{"formula": "6H-ZnS", "sg": "P6_3mc, #186", "xc": "DFT-PBEsol", "theoretical direct band gap [eV]": 2.110, "lab value": "band gap = 3.84 eV (6H)"}
{"formula": "NbN", "sg": "P6_3mc, #186", "xc": "BLYP", "D(E) averaged from about 0.2 eV below to about 0.2 eV above EF [states/eV per atom]": 0.315, "Fermi velocity averaged over the Fermi surface [10⁵ m/s]": 3.132}
{"formula": "ordered PbSe0.5Te0.5", "sg": "R-3m, #166", "case": "+0.5% biaxial strain in the (0001) plane", "xc": "PET-OMat-S (machine-learned potential)", "average volume per atom [Å^3/atom]": 33}
{"formula": "Ca2Sb", "sg": "I4/mmm", "xc": "DFT-PBEsol", "enthalpy of formation [eV atom⁻¹]": -0.9}